We ran PBEsol on delta-TiCu (+2.4% strain applied along the [100] axis) and found that its lowest optical phonon at the zone centre (negative if imaginary) is 202.0 cm⁻¹.
We ran PBE+U on KVF4 (Pmmn) and found that its largest spin moment on one atom is 1.890 μB.
When MgGeZn2O4 (P3m1, no. 156) is calculated with r2SCAN (remark: doubtful: it includes the strain energy of another functional's geometry), the energy of formation is -1.7 eV/atom.
When Sr2VPtO6 (P4/mmm) is calculated with PET-OMat-S (machine-learned potential), the elastic constant C44 is 62.50 GPa.
When Ti2RuFeO6 (R3) is calculated with WC, the volume is 10 Å³/atom.
We ran PBEsol on Na2CaZrO4 (C2/m, no. 12) and found that its lattice constant a is 11.07 Å, its lattice constant b is 3.272 Å, its lattice constant c is 5.775 Å, its density is 3.895 g/cm³ and its mean distance to the nearest neighbour is 2.206 Å.
When SnC (P3m1, no. 156) is calculated with SevenNet-l3i5 (machine-learned potential) (remark: doubtful: it includes the strain energy of another functional's geometry), the energy of formation is 1.3 eV/atom.
When W3Mo (Cmmm, no. 65) is calculated with PBEsol, the energy of formation is 0.0 eV/atom.
We ran MACE-MPA-0+D3(BJ) (machine-learned potential) on WMoS2Te2 (P-6m2, no. 187) (applied [11-20]–[0001] shear of +2.25%) and found that its lowest optical phonon at the zone centre (negative if imaginary) is 15.30 cm⁻¹.
When Ge3Si5 (Cm, no. 8) (uniaxially strained by +1.5% along [100], zero transverse strain) is calculated with PBEsol, the mean electron mass is 0.27 m_e.
When CrSbO2F2 (C2/c, no. 15) is calculated with PBE+U, the lattice constant a is 12.08 Å, the lattice constant b is 5.014 Å, the lattice constant c is 5.571 Å and the β of the conventional cell is 103.1 °.
When MnFe4Pt2Ni3 (Pm, no. 6) is calculated with MACE-MPA-0 (machine-learned potential), the volume is 13 Å³/atom.
We ran LDA on In2NiSn (Fm-3m, no. 225) and found that its density of states within about 0.2 eV of the Fermi level is 0.544 states/eV per atom and its mean Fermi velocity is 6.037 10⁵ m/s.
When MoIrSi (F-43m, no. 216) is calculated with PBE, the energy of formation is -0.3 eV/atom.
We ran PBE on wurtzite SiGe (-2.4% biaxial strain parallel to (0001)) and found that its calculated band gap is 0.3 eV. Experimentally, Si0.5Ge0.5 (alloy, amorphous) has an optical gap of 1.45 eV (film, hydrogenated a-Si,Ge:H, about 50 at.% Ge, glow discharge, Tauc plot).
We ran HSEsol on Hf2TiVN4 (P2/m, no. 10) and found that its calculated band gap is 0.0 eV.